{"formula": "Ra2NaAg3Si2S8", "sg": "P2", "xc": "PBEsol", "remark": "doubtful: the cell and its end members may not have kept one structure", "alloy formation enthalpy from the I222 parent compounds RaAg2SiS4 and RaNa2SiS4 [meV/atom]": 1.153}